DFT results

rev-vdW-DF2 run on SnOS [P3m1], on the lattice of PtOS finished: average nearest-neighbour interatomic distance = 2.249 Å, mean Sn-site bond distance (CN = 6) = 2.300 Å
DFT (PBEsol) run on In2PAs [R3m], +3% biaxial strain in the (0001) plane, other dimensions held finished: average nearest-neighbour interatomic distance = 2.616 Å, shortest P–X distance (X in the first shell) = 2.576 Å, longest center-to-vertex distance in the P coordination polyhedron = 2.636 Å
PBE+D3(BJ) run on WSTe [P-6m2], +2.4% biaxial strain in the (0001) plane, other dimensions held finished: average nearest-neighbour interatomic distance = 2.588 Å, shortest Te–X distance (X in the first shell) = 2.711 Å, longest center-to-vertex distance in the Te coordination polyhedron = 2.711 Å
DFT (PBE) run on zinc-blende ZnS, +2% biaxial strain in the (111) plane, other dimensions held finished: average nearest-neighbour interatomic distance = 2.376 Å, shortest S–X distance (X in the first shell) = 2.376 Å, longest center-to-vertex distance in the S coordination polyhedron = 2.394 Å